{"compound": "AlN", "space_group": "R3m", "system": "+1.6% uniaxial strain along [0001], other dimensions held", "method": "TASK", "calculated band gap [eV]": 5.24, "experimental value": "unstrained AlN (2H, P63mc): band gap = 6.2 eV (300 K)"}
{"compound": "W3Te4", "space_group": "P63/m", "system": "on the lattice of Nb3Te4", "method": "vdW-DF3-opt2", "calculated band gap [eV]": 0.00}
{"compound": "monoclinic ordered Hf0.5Zr0.5S2", "space_group": "P2/m", "method": "CAM-B3LYP", "calculated band gap [eV]": 4.42}
{"compound": "Ag2SrO2", "space_group": "C2/c", "method": "HSE06 hybrid DFT", "calculated band gap [eV]": 2.83}